formula; system; method; result
CH3CH(CH3)CH3 adsorbate on the Al/Ru-terminated RuAl(110) facet; -; rev-vdW-DF2; "C-C bond length within the adsorbate 1.52 Å; C-H bond length within the adsorbate 1.15 Å"
Al(Me-amd)Cl2 adsorbed on Al/Cu-terminated η2-CuAl(001) (axes b < c < a); Me-amd: N,N'-dimethylacetamidinate; rev-vdW-DF2; "C-C bond length within the adsorbate 1.51 Å; longest Al-Cl bond length within the adsorbate 2.28 Å"